Calculated properties

| formula | symmetry | system | theory | cell volume per atom [Å^3/atom] |
|---|---|---|---|---|
| K3Au2 | P-3m1 | - | DFT-PBE | 39.1 |
| orthorhombic FeVF4 | Cmmm, orthorhombic | - | r2SCAN+U | 12.3 |
| TlInSi2Se6 | I4/mcm | - | r2SCAN+rVV10 | 29.4 |
| LiLaMg2 | Fm-3m | no spin | DFT-r2SCAN | 26.7 |
| trigonal Mn3ClF | P3m1, trigonal | - | DFT-r2SCAN | 17.2 |
| orthorhombic EuYAl2O6 | Pmn2_1, orthorhombic | - | DFT-r2SCAN | 10.3 |
| Na2PO3 | P-31m | - | DFT-r2SCAN | 11.9 |
| tetragonal Cs5CuO2Se | P4/mmm, tetragonal | - | r2SCAN+rVV10 | 35.2 |
| orthorhombic Hg2Br3Cl | Pmc2_1, orthorhombic | - | r2SCAN+rVV10 | 30.6 |
| orthorhombic U2Ge | Pnma, orthorhombic | - | DFT-r2SCAN | 21.6 |
| cubic Rb2TcBr6 | Fm-3m, cubic | - | r2SCAN+rVV10 | 31.3 |
| monoclinic PdPt2Cl6 | C2/m, monoclinic | - | r2SCAN+rVV10 | 22.3 |